Calculated properties

monoclinic Al6ZnAgHf4 (space group C2/m); revTPSS; density of states within about 0.4 eV of the Fermi level: 0.556 states/eV per atom
monoclinic AlGa2In2SbAs4 (space group Cm); TPSS (remark: doubtful: it includes the strain energy of another functional's geometry); formation energy: -0.25 eV/atom
hexagonal AlCo(10-10) slab (space group P63/mmc), 4.6-Å-thick slab; PBEsol (remark: doubtful: the cells may differ in a second way, such as a distortion that only some of them made, so their differences needn't come from the stated change); density of states within about 0.4 eV of the Fermi level: 0.948 states/eV per atom; spin polarisation near the Fermi level: -18.93 %; largest spin moment on one atom: 0.506 μB
orthorhombic Ni2CoSi6(110) slab (space group Immm), 6.2-Å-thick slab; MACE-MPA-0 (machine-learned potential); surface energy: 1.24 J/m2
In3GaTe2SeS, sheet; PBEsol (remark: doubtful: it includes the strain energy of another functional's geometry); energy of mixing from In4Te2SeS and Ga4Te2SeS as such sheets: 5.787 meV/atom
triclinic MnSb2Se4 (space group P-1), neutral native antimony interstitial, 28-site supercell, all Δμ = 0 relative to the elemental phases; LDA (remark: not the ground state; doubtful: it includes the strain energy of another functional's geometry); formation energy: 0.90 eV
cubic LiNaSe(110) slab (space group F-43m), 18.4-Å-thick slab; PBE (remark: doubtful: the cells may differ in a second way, such as a distortion that only some of them made, so their differences needn't come from the stated change); electron affinity: 2.16 eV
rutile HfO2; r2SCAN; electron effective mass: 0.77 m_e
theta-TaN (space group P-6m2), (11-20) surface, 7.4 Å film; PBE; work function: 4.42 eV [experiment: TaN (phase not stated): work function = 4.3 eV (film, approximate, gate metal)]
CuPt-type Ga2AsSb, neutral interstitial hydrogen atom, 28-atom supercell; PBE; density of states within about 0.4 eV of the Fermi level: 0.114 states/eV per atom
TaNbN2 (space group P-6m2); PBEsol; lattice constant a: 2.928 Å; lattice constant c: 5.729 Å
Zr2Sn2S7Se (space group Cm), P substituting for S (site 5 of 5), 1 in 14; r2SCANh; computed widest gap near the Fermi level: 0.841 eV; computed gap between filled and empty levels: 0.841 eV; net spin moment of the cell: 1 μB; largest spin moment on one atom: 0.467 μB
orthorhombic NbZr2CN2(010) slab (space group Imm2), 6.8-Å-thick slab; PBEsol; density of states within about 0.2 eV of the Fermi level: 0.305 states/eV per atom
SnSi3O8 (space group P2); r2SCAN; formation energy: -2.50 eV/atom
HfTiCl8 (space group P2), Nb substituting for Ti, 1 in 4; r2SCAN+rVV10; net spin moment of the cell: 1 μB; largest spin moment on one atom: 0.557 μB
Zn3PbSn2P6 (space group P-4m2), S substituting for P (site 2 of 3), 1 in 12; PET-OMAD-S (machine-learned potential); substitution energy: -0.34 eV